DFT results

derived from a search for surface states (r²SCAN) predicts that Ca2SnO4 in Pbam (remark: may differ on a face or cut of like energy) has a share of the crystal's semilocal gap that the face keeps of 82 %.

r²SCAN+rVV10 predicts that Ba3SrMg2Si4O14 in Cm has a magnetic moment of 0.00 μB per atom.

r²SCAN+U predicts that Ca3ScAlSi3O12 in Ia-3 has a magnetic moment of 0.00 μB per atom.

DFT-PBEsol gives La4Si3 in I-43d a calculated band gap of 0.00 eV.